Calculated properties

Crystal; Symmetry; Case; Theory; Energy relative to the unstrained cell [meV/atom]; Mean in-plane stress, positive in tension [GPa]
AgTi2; I4/mmm; under biaxial strain of +2% in the (001) plane; PET-OMat-S (machine-learned potential); 4.402; 1.837
rock-salt stannous telluride; -; under biaxial strain of +1.5% in the (001) plane; GGA-PBE; 5.496; 1.661